hydroxylated α-Al2O3(0001), with 15.3 bridging OH per nm², band of the O-H stretch of OH bonded to two Al (the lower in wavenumber of 2 such; 3 modes per cell) at the reacting site before the step O-H* + MoF6 → O-MoF5* + HF, 1.4 nm² cell / PBEsol (remark: not checked against measurements) / infrared intensity (per cell, field normal to the surface) 21 km/mol
pristine Si(100) in the p(2×2) asymmetric-dimer structure, band of the antisymmetric deformation of CH3 bonded to N (4 modes per cell) at the reacting site after the step SiMe3(NMe2) → SiMe3* + NMe2*, cell covering 1.2 square nanometres / PBEsol (remark: not checked against measurements; the product may have lower forms) / infrared intensity (per cell, field normal to the surface) 7.1 km/mol